{"formula": "InGaZnO4 in the amorphous phase", "case": "O atom (bonded to 2 In, 1 Ga and 1 Zn; 3.74 Å from the defect) at an O vacancy (charge +2; the missing O was bonded to 1 In, 1 Ga and 2 Zn; nearest metals Ga at 2.0 Å, Zn at 2.1 Å, Zn at 2.2 Å, In at 2.4 Å and Ga at 3.5 Å)", "xc": "r2SCAN meta-GGA", "remark": "such values missed their lab check; a learned potential made the glass", "¹⁷O quadrupolar coupling constant C_Q [MHz]": 2.35, "quadrupole asymmetry parameter η": 0.69}